Computed values

* TiV2Rh9 (space group #123): r2SCAN 3d-projected electron count per Ti site in the occupied bands 2.7, DOS-weighted average of E − EF over occupied Ti 3d states -2.47 eV, 3d-projected electron count per V site in the occupied bands 3.7, DOS-weighted average of E − EF over occupied V 3d states -2.36 eV, 4d-projected electron count per Rh site in the occupied bands 8.2, DOS-weighted average of E − EF over occupied Rh 4d states -3.08 eV
* Ir3Ge2P2 (space group #14): r2SCAN 3p-projected electron count per P site in the occupied bands 3.3, DOS-weighted average of E − EF over occupied P 3p states -4.93 eV
* AcH2Br (space group #164): r2SCAN+rVV10 6d-projected electron count per Ac site in the occupied bands 1.8, 5f-projected electron count per Ac site in the occupied bands 0.4, barycentre of the filled part of the Ac 5f band referenced to the valence band edge Ev -1.58 eV, 1s-projected electron count per H site in the occupied bands 1.1, barycentre of the filled part of the H 1s band referenced to the valence band edge Ev -1.74 eV, 4p-projected electron count per Br site in the occupied bands 5.3
* La2Mg4IrCu (space group #38): r2SCAN 3d-projected electron count per Cu site in the occupied bands 9.8, DOS-weighted average of E − EF over occupied Cu 3d states -3.27 eV
* Ba4Ag (space group #221): r2SCAN 5p-projected electron count per Ba site in the occupied bands 6.0, DOS-weighted average of E − EF over occupied Ba 5p states -14.83 eV, 4d-projected electron count per Ag site in the occupied bands 9.9, DOS-weighted average of E − EF over occupied Ag 4d states -5.25 eV
* Co2Pt (space group #71): r2SCAN 3d-projected electron count per Co site in the occupied bands 7.7, DOS-weighted average of E − EF over occupied Co 3d states -2.83 eV, 5d-projected electron count per Pt site in the occupied bands 9.0, DOS-weighted average of E − EF over occupied Pt 5d states -4.09 eV
* LaRh6SiAs3 (space group P-6m2): r2SCAN 3p-projected electron count per Si site in the occupied bands 2.6, DOS-weighted average of E − EF over occupied Si 3p states -4.82 eV, 4s-projected electron count per As site in the occupied bands 1.5, DOS-weighted average of E − EF over occupied As 4s states -12.21 eV, 4p-projected electron count per As site in the occupied bands 3.3, DOS-weighted average of E − EF over occupied As 4p states -4.83 eV
* Na3GaCr2Se6 (space group #12): r2SCAN 4s-projected electron count per Ga site in the occupied bands 1.0, barycentre of the filled part of the Ga 4s band referenced to the valence band edge Ev -6.72 eV, 4p-projected electron count per Ga site in the occupied bands 1.7, 3d-projected electron count per Cr site in the occupied bands 4.7, barycentre of the filled part of the Cr 3d band referenced to the valence band edge Ev -1.92 eV, 4p-projected electron count per Se site in the occupied bands 4.8
* Cs2CoVSe4 (space group #70): r2SCAN+rVV10 4p-projected electron count per Se site in the occupied bands 4.8, barycentre of the filled part of the Se 4p band referenced to the valence band edge Ev -2.99 eV
* La3Cu3Bi4 (space group #220): r2SCAN+rVV10 5d-projected electron count per La site in the occupied bands 2.2, barycentre of the filled part of the La 5d band referenced to the valence band edge Ev -2.32 eV, 4f-projected electron count per La site in the occupied bands 0.2, barycentre of the filled part of the La 4f band referenced to the valence band edge Ev -1.49 eV, 3d-projected electron count per Cu site in the occupied bands 9.7, barycentre of the filled part of the Cu 3d band referenced to the valence band edge Ev -3.14 eV
* Rb3NaPbO4 (space group #14): r2SCAN 2p-projected electron count per O site in the occupied bands 5.1, barycentre of the filled part of the O 2p band referenced to the valence band edge Ev -0.67 eV
* Sc3Pd2 (space group #123): r2SCAN 3d-projected electron count per Sc site in the occupied bands 1.8, DOS-weighted average of E − EF over occupied Sc 3d states -1.84 eV, 4d-projected electron count per Pd site in the occupied bands 9.3, DOS-weighted average of E − EF over occupied Pd 4d states -3.70 eV
* Rh2GeP (space group #26): r2SCAN 3p-projected electron count per P site in the occupied bands 3.4, DOS-weighted average of E − EF over occupied P 3p states -4.92 eV
* Pd6ZnIn (space group #123): r2SCAN 4d-projected electron count per Pd site in the occupied bands 9.4, DOS-weighted average of E − EF over occupied Pd 4d states -2.53 eV, 3d-projected electron count per Zn site in the occupied bands 10, DOS-weighted average of E − EF over occupied Zn 3d states -6.92 eV, 5s-projected electron count per In site in the occupied bands 1.1, DOS-weighted average of E − EF over occupied In 5s states -6.18 eV
* La2ZrPt3Si4 (space group #115): r2SCAN 5d-projected electron count per Pt site in the occupied bands 8.9, DOS-weighted average of E − EF over occupied Pt 5d states -4.11 eV, 3p-projected electron count per Si site in the occupied bands 2.9, DOS-weighted average of E − EF over occupied Si 3p states -3.33 eV
* C12H10N2PtS2 (space group #15): r2SCAN+rVV10 2p-projected electron count per N site in the occupied bands 3.1, barycentre of the filled part of the N 2p band referenced to the valence band edge Ev -6.40 eV, 1s-projected electron count per H site in the occupied bands 0.6, barycentre of the filled part of the H 1s band referenced to the valence band edge Ev -7.16 eV, 5d-projected electron count per Pt site in the occupied bands 8.5, barycentre of the filled part of the Pt 5d band referenced to the valence band edge Ev -3.05 eV
* BaMgAg2In2 (space group #164): r2SCAN 5p-projected electron count per Ba site in the occupied bands 6.0, DOS-weighted average of E − EF over occupied Ba 5p states -14.09 eV, 4d-projected electron count per Ag site in the occupied bands 9.8, DOS-weighted average of E − EF over occupied Ag 4d states -5.18 eV, 5s-projected electron count per In site in the occupied bands 1.6, DOS-weighted average of E − EF over occupied In 5s states -5.50 eV
* C40 VSi2: r2SCAN 3d-projected electron count per V site in the occupied bands 4.2, DOS-weighted average of E − EF over occupied V 3d states -2.13 eV, 3p-projected electron count per Si site in the occupied bands 2.8, DOS-weighted average of E − EF over occupied Si 3p states -4.81 eV
* LaFe2Al10 (space group #63): r2SCAN 3p-projected electron count per Al site in the occupied bands 2.2, DOS-weighted average of E − EF over occupied Al 3p states -4.02 eV
* C10H9N3O2S2 (space group P-1): r2SCAN+rVV10 2p-projected electron count per N site in the occupied bands 3.3, barycentre of the filled part of the N 2p band referenced to the valence band edge Ev -5.74 eV, 3p-projected electron count per S site in the occupied bands 4.1, barycentre of the filled part of the S 3p band referenced to the valence band edge Ev -3.18 eV
* MgCr2Sb2(PO4)4 (space group #2): r2SCAN+U 3p-projected electron count per P site in the occupied bands 1.1, barycentre of the filled part of the P 3p band referenced to the valence band edge Ev -7.15 eV, 2p-projected electron count per O site in the occupied bands 5.0, barycentre of the filled part of the O 2p band referenced to the valence band edge Ev -5.03 eV
* La2MgMoO6 (space group #14): r2SCAN+U 5d-projected electron count per La site in the occupied bands 1.2, barycentre of the filled part of the La 5d band referenced to the valence band edge Ev -3.99 eV, 4f-projected electron count per La site in the occupied bands 0.2, barycentre of the filled part of the La 4f band referenced to the valence band edge Ev -3.02 eV, 4d-projected electron count per Mo site in the occupied bands 3.7, barycentre of the filled part of the Mo 4d band referenced to the valence band edge Ev -3.81 eV
* Cs3NaRe6(CN)6S8 (space group #53): r2SCAN 5p-projected electron count per Cs site in the occupied bands 6.0, barycentre of the filled part of the Cs 5p band referenced to the valence band edge Ev -7.66 eV, 5d-projected electron count per Re site in the occupied bands 5.5, barycentre of the filled part of the Re 5d band referenced to the valence band edge Ev -3.00 eV, 2p-projected electron count per C site in the occupied bands 2.5, barycentre of the filled part of the C 2p band referenced to the valence band edge Ev -4.02 eV
* Y2SnTe (space group P4/mmm): r2SCAN+rVV10 4d-projected electron count per Y site in the occupied bands 2.0, DOS-weighted average of E − EF over occupied Y 4d states -2.52 eV, 5s-projected electron count per Sn site in the occupied bands 1.4, DOS-weighted average of E − EF over occupied Sn 5s states -7.11 eV, 5p-projected electron count per Sn site in the occupied bands 3.2, DOS-weighted average of E − EF over occupied Sn 5p states -1.47 eV
* Sc4Mo2Sn3C3 (space group #15): r2SCAN 5p-projected electron count per Sn site in the occupied bands 2.8, DOS-weighted average of E − EF over occupied Sn 5p states -3.18 eV, 2p-projected electron count per C site in the occupied bands 3.3, DOS-weighted average of E − EF over occupied C 2p states -3.59 eV
* Y2MnRuSi2 (space group #115): r2SCAN 3p-projected electron count per Si site in the occupied bands 3.1, DOS-weighted average of E − EF over occupied Si 3p states -2.96 eV
* V2NiPd9 (space group #123): r2SCAN 3d-projected electron count per V site in the occupied bands 3.7, DOS-weighted average of E − EF over occupied V 3d states -2.05 eV, 3d-projected electron count per Ni site in the occupied bands 8.6, DOS-weighted average of E − EF over occupied Ni 3d states -2.19 eV, 4d-projected electron count per Pd site in the occupied bands 9.3, DOS-weighted average of E − EF over occupied Pd 4d states -3.02 eV
* MnNiPdAu (space group I-4m2): r2SCAN 3d-projected electron count per Mn site in the occupied bands 5.5, DOS-weighted average of E − EF over occupied Mn 3d states -3.03 eV, 3d-projected electron count per Ni site in the occupied bands 8.9, DOS-weighted average of E − EF over occupied Ni 3d states -1.48 eV, 4d-projected electron count per Pd site in the occupied bands 9.4, DOS-weighted average of E − EF over occupied Pd 4d states -3.02 eV
* Y2RhPt3Ga4 (space group #115): r2SCAN 4s-projected electron count per Ga site in the occupied bands 1.1, DOS-weighted average of E − EF over occupied Ga 4s states -7.09 eV, 4p-projected electron count per Ga site in the occupied bands 2.2, DOS-weighted average of E − EF over occupied Ga 4p states -3.50 eV
* Sc4CSe2S (space group P2/m): r2SCAN 3p-projected electron count per S site in the occupied bands 4.7, DOS-weighted average of E − EF over occupied S 3p states -5.52 eV
* CH3CeO7S (space group #76): r2SCAN+U 2p-projected electron count per C site in the occupied bands 1.9, barycentre of the filled part of the C 2p band referenced to the valence band edge Ev -7.90 eV, 3p-projected electron count per S site in the occupied bands 1.2, barycentre of the filled part of the S 3p band referenced to the valence band edge Ev -8.12 eV, 2p-projected electron count per O site in the occupied bands 4.8, barycentre of the filled part of the O 2p band referenced to the valence band edge Ev -4.99 eV
* Sn2SbSe3 (space group #71): r2SCAN+rVV10 5s-projected electron count per Sn site in the occupied bands 1.9, DOS-weighted average of E − EF over occupied Sn 5s states -6.74 eV, 5p-projected electron count per Sn site in the occupied bands 1.8, 5s-projected electron count per Sb site in the occupied bands 1.9, DOS-weighted average of E − EF over occupied Sb 5s states -9.24 eV, 5p-projected electron count per Sb site in the occupied bands 2.7